Computed values

Formula & Space group & System & Method & Remark & Result \\
\hline
Re & P63/mmc & cleavage on the (10-11) plane, cut between atomic planes 1.75 Å apart & r²SCAN & in r2SCAN the structure is unstable, or nearly so, even before it's strained & number of broken bonds per unit area 50.2 per nm²; longitudinal modulus along the plane normal 619 GPa \\
low-density a-InGaZnO4 (ρ = 5.53 g/cm³) & - & O atom (of a hydroxyl; neighbours Ga at 1.91 Å (which has 4 O), In at 2.08 Å (5 O); H at 0.989 Å; 0.99 Å from the defect) at interstitial H (charge +1; as a hydroxyl; nearest metals Ga at 2.4 Å, Ga at 2.5 Å, In at 2.7 Å, Ga at 2.8 Å and In at 3.5 Å), broadening = 1 eV, energy calibrated to expt. ZnO peak & r²SCAN with half a core hole & such values missed their lab check; a learned potential made the glass & O K-edge absorption onset at a cross section of 0.25 Mb 533.18 eV; center of gravity of the O K-edge absorption from 528 to 548 eV 540.34 eV; position of the 1st of 3 absorption peaks at the O K edge 536.4 eV; energy of the 2nd of 3 peaks in the O K-edge XANES 541.1 eV; O K-edge XANES peak position (peak 3 of 3) 546.5 eV \\
clean In0.5Ga0.5As(110) slab & - & surface Ga atom (bonded to 3 As, and to Cl of the adsorbate; 0.4 Å below the adsorbate-free surface's top heavy atom) beside reacted Si2Cl6 (split into Cl5Si2 (on As) and Cl (on Ga)), coverage 0.69 × 10¹⁴ cm⁻² & r²SCAN ΔSCF on r²SCAN+rVV10 geometries & its lab check passed, but had no case like this; the alloy is an ordered stand-in; its calibration, in a metal, may not carry over; other products may be lower & Ga 2p3/2 BE (vs. E_vac of the adsorbate-free surface, one-point calibration to experiment) 1121.91 eV \\
zinc-blende ZnSe & F-43m, #216 & substitutional chromium impurity at the zinc site, M_tot = 3 μ_B at q = +1, M_tot = 4 μ_B at q = 0 & HISS & such values missed their lab check & emission bandwidth at 0 K for electron capture by a center of charge +1 0.21 eV \\
unsupported 6-cation-layer HfO2 (001) slab cleaved from the monoclinic P21/c phase & - & p(2×1), clean surfaces, 2 substitutional Sc at Hf sites with 1 O vacancy per 53 Å² cell, dopants in the surface cation layer & LDA on r²SCAN+rVV10 geometries & not checked against measurements & E_sol, Sc from bixbyite Sc2O3, monoclinic HfO2 given off -0.265 eV per Sc; ΔE_vac(doped) − ΔE_vac(undoped) with ΔE_vac taken as dopant-side face minus far face -0.27 eV \\
SiH2Br2* decomposition to SiHBr2* + H* on the Si termination of C49-TiSi2(021) in the a < c < b cell setting & - & - & harmonic transition-state theory on RPBE//rev-vdW-DF2 & the path may rise further; only an estimate, as no saddle converged; the reactant is unbound in this method, so this means little & log₁₀ of the forward rate constant kf (s⁻¹) at 200 °C 4.7; log₁₀ of the forward rate constant kf (s⁻¹) at 300 °C 5.9; log₁₀ of the forward rate constant kf (s⁻¹) at 400 °C 6.8 \\
Si30B8O72 glass (a borosilicate with cation ratio B:Si = 4:15) & - & one CO2 molecule & rev-vdW-DF2 on r²SCAN+rVV10 geometries & not checked against measurements; the glass is a bond-switching model; in some cells a lower site may be missing & diffusion energy barrier ΔE_diff (top of the easiest pathway through the glass, with the lowest-energy site as zero), median value for 5 cells 1.28 eV \\
Ge dangling bond back-bonded to three Ge atoms near the SiO2/Ge(001) interface & - & 0.7 Å into the Ge from interface 1, total charge 0, reaction: Ge• + NH3 → Ge-NH2 + H & r²SCAN+rVV10 & one path at one site in one model; the released atom ends up bonded, not free; the bonds that change differ from those named; the end differs between HSE06 and r2SCAN; not checked against measurements & EFS relative to neutral DB + NH3(g) 0.46 eV \\
insertion reaction Si(CH3)4 + SiHCl → CH3SiHClSi(CH3)2CH3 in the gas phase & - & - & PBE0-D3(BJ)//ωB97X-D3(BJ) & - & ΔHr(T = 298 K) -207.9 kJ mol⁻¹ \\
a single Zn adatom on Mg(0001) & - & - & transition-state theory on RPBE with r²SCAN+rVV10's prefactor & the same calculation in r2SCAN+rVV10 missed its lab check on barriers; only a scale, as the barrier is under 3 kT & per-path rate constant for hopping in the lowest-barrier direction at 25 °C 3.4e+11 s⁻¹; per-path rate constant for hopping in the lowest-barrier direction at 100 °C 4.6e+11 s⁻¹; per-path rate constant for hopping in the lowest-barrier direction at 250 °C 6.6e+11 s⁻¹; per-path rate constant for hopping in the lowest-barrier direction at 400 °C 8.1e+11 s⁻¹ \\
amorphous In-Ga-Zn oxide (In:Ga:Zn = 10:1:1) & - & In atom (bonded to 5 O; 3.74 Å from the defect) at an O vacancy (charge 0; the missing O was bonded to 4 In; nearest metals In at 1.5 Å, In at 1.9 Å, In at 2.4 Å, In at 2.6 Å and In at 3.7 Å) & r²SCAN & not checked against measurements; a learned potential made the glass; includes a lasting rearrangement of the glass; with the core hole its sign may differ & initial-state indium 1s core-electron binding energy minus its mean value in the film without defects 0.08 eV; initial-state In 1s core-level binding energy shift relative to the same atom in the defect-free structure 0.17 eV \\
a-In2O3 & - & O atom (neighbours In at 2.13 Å (which has 6 O), In at 2.19 Å (6 O), In at 2.25 Å (6 O), In at 2.28 Å (6 O)), non-defective cell, melt-quench realization 7, spectrum broadened by 1 eV, photon energies calibrated using the experimental ZnO peak & LAK with a full core hole on r²SCAN geometries & such values missed their lab check; a learned potential made the glass & O K-edge absorption onset at a cross section of 0.25 Mb 531.43 eV; center of gravity of the O K-edge absorption from 528 to 548 eV 538.13 eV; position of the 1st of 2 absorption peaks at the O K edge 533.3 eV; energy of the 2nd of 2 peaks in the O K-edge XANES 537.9 eV \\
perovskite SrZrO3 with 1 Zn for Zr and 1 O vacancy in 8 formula units & - & lowest arrangement found, stress-free, space group P1, pseudocubic axes a ≤ b ≤ c & LDA & not checked against measurements; includes local shifts around the defects & avg. Zr polar shift ∥ a 0.038 angstrom; avg. Zr polar shift ∥ b 0.014 angstrom; avg. Zr polar shift ∥ c 0.006 angstrom; ionic polarization P_ion (nominal charges) 4.8 μC cm⁻² \\
amorphous In-Zn oxide (In:Zn = 2:1) & - & O atom (bonded to 3 In and 1 Zn; 3.70 Å from the defect) at interstitial H (charge +1; as a hydroxyl; nearest metals Zn at 2.4 Å, Zn at 2.5 Å, Zn at 2.5 Å, In at 2.8 Å and Zn at 2.9 Å) & r²SCAN & such values missed their lab check; a learned potential made the glass; the sign means little, as η is near 1 & ¹⁷O NMR quadrupolar coupling parameter C_Q 3.03 MHz; asymmetry parameter of the nuclear quadrupole interaction 1 \\
interstitial O near the interface of Hf0.5Zr0.5O2/SiO2 on Si(001) & - & 0.6 Å into the Si from interface 1, the upper (001) face of Si against SiO2, bonded to 2 Si at charge 0, bonded to 2 Si at charge -2, Fermi level at the VBM of Si, against O2 molecules & r²SCAN & one site in one model; its rebonding leaves an atom further out short of a bond; not converged with the cell's size; its depth differs with its charge; not checked against measurements & defect formation energy in charge state -1 -3.29 eV; defect formation energy in charge state -2 -2.62 eV \\
bare Ge(100), with buckled dimers (p(2×2)) & - & N atom (in C8H24N4Ta; bonded to 2 C and Ta; N-C 1.45 to 1.46 Å, N-Ta 1.96 Å; one of 2 alike) of the adsorbed product of the step Ta(NMe2)5 → Ta(NMe2)4* + NMe2*, coverage 0.78 per nm² & HSE06 ΔSCF on r²SCAN+rVV10 geometries & its lab check passed, but had no case like this; the product may have lower forms & N 1s BE (vs. E_vac of the adsorbate-free surface, one-point calibration to experiment) 403.35 eV \\
a-Ga2O3 & - & O atom (bonded to 3 Ga; 3.16 Å from the defect) at an O vacancy (charge +2; the missing O was bonded to 3 Ga; nearest metals Ga at 1.6 Å, Ga at 2.0 Å, Ga at 2.1 Å, Ga at 3.6 Å and Ga at 3.6 Å) & r²SCAN & not checked against measurements; a learned potential made the glass; includes a lasting rearrangement of the glass; without the cell's charged background, about 0.2 eV higher per unit of positive charge; with the core hole its sign may differ & initial-state oxygen 1s core-electron binding energy minus its mean value in the film without defects -0.03 eV; initial-state O 1s core-level binding energy shift relative to the same atom in the defect-free structure -0.13 eV \\
W_Ga-doped α-Ga2O3 (R-3c) at 3.12% Ga-site occupancy (1.3×10^21 cm^-3) & - & periodic charge-neutral dopants, lattice of the undoped crystal from r2SCAN, site point group 3, no spin-orbit coupling & r²SCAN & not checked against measurements; the conduction band edge is ill-defined & energy change from undoped to doped crystal for the lowest majority-spin sublevel of the conduction band minimum 0.017 eV; spectral weight carried by the lowest component of the split majority-spin conduction band edge 40 %; doping-induced shift of the second-lowest sublevel of the split conduction band edge (majority spin) 0.088 eV; SW of the second-lowest conduction-band-edge sublevel, majority spin 58 % \\
β-Si3N4(0001) with 6.0 NH2 and 6.0 NH per nm² & - & etch step (*N)ZrF3 + HF(g) → *NH + ZrF4(g) (HF breaking the last Zr-N back bond; once the site has reacted with 2 HF; Zr in place of the reacting Si atom; the site also has a dative bond to *NH2), 1.50 nm² cell & HSE06-D3(BJ)//r²SCAN+rVV10 & r2SCAN+rVV10 missed its lab check on barriers & intrinsic activation barrier (referenced to the adsorbed reactants) 1.22 eV \\
SiO2 on InGaZnO4 (both amorphous, model 2) & - & Zn atom (bonded to 4 O at 1.89 to 2.08 Å and 1 F at 2.18 Å; bonded to the added F; 6.6 Å into the amorphous InGaZnO4 from the interface) at Sn on Ga's site with added F (charge 0; 5.0 Å into the amorphous InGaZnO4 from the interface) in a stack & r²SCAN ΔSCF on HSE06 geometries & atoms' shifts narrowly missed their lab check; one small model of the interface & ΔBE(Zn 2p) vs. the interior mean of defect-free amorphous InGaZnO4 -0.20 eV \\
monoclinic ZrO2 & - & substitutional platinum impurity at the zirconium site, charge +2, spin 1, about C1 symmetry, nucleus: Pt with 6 O at 1.93 to 1.98 Å, part of the defect, 1.96 Å from the atom with the most spin & r²SCAN on HSE06 geometries & transition-metal guests' couplings missed their lab check; a lower, rearranged state exists; much of the isotropic part may be the PAW potential's error; the orbital term is left out, and may be large; in a test radical the isotropic part was over 25% off the all-electron value & A_iso(¹⁹⁵Pt) -416 MHz \\
nitrogen dangling bond with three Ga neighbours plus an added F atom, near the interface of Si3N4 grown on the polar faces of GaN & - & 1.1 Å deep in GaN, interface 2, N-face (000-1) GaN/Si3N4 & r²SCAN & one site in one model; the site was built around H, so may be tight; a lower structure may be missing; the passivant doesn't stay bonded at the defect; the defect moves or rebonds away from this site; not checked against measurements & binding energy of F relative to a free F atom (positive if bound), charge state -1 before and after binding 2.39 eV; Eb vs. free F atom (EF = Ev + Eg/2 in GaN, > 0 if bound) 2.39 eV; energy cost of removing the bound F as a free atom with EF at the conduction band edge of GaN 3.29 eV \\
gaseous SiCl(OH)3 & - & name: chlorotrihydroxysilane & binary-encounter-Bethe (BEB) theory on G0W0 levels//ωB97X-D3(BJ) & not checked against measurements & total ionization cross section at an incident electron energy of 200 eV 9.42 Å²; total ionization cross section at an incident electron energy of 500 eV 5.72 Å²; total ionization cross section at an incident electron energy of 1000 eV 3.51 Å² \\
reaction Ru(Me-amd)2(CO)2* → Ru(CH3NC(CH3)NCH2)(Me-amd)(CO)2* + H* on Ru(0001) precovered with 12.6 Si per nm² & - & 1.59 nm² cell, Me-amd: N,N'-dimethylacetamidinate & RPBE//rev-vdW-DF2 & the surface itself rearranges; an adsorbed state may be short-lived; the layer has a lower arrangement that the search missed; the search may have missed a lower arrangement of the layer; the reactant is unbound in this method, so this means little & activation energy from the adsorbed reactant 0.38 eV \\